Simulation summary

NiAl4 (I4/m), +1.2% biaxial strain in the (001) plane by EAM (force field) → V/N 14.4 Å3/atom